First-principles data

We ran DFT (PBE) on Co2LaBP in No. 63 and found that its formation energy from the elements is -0.55 eV per atom.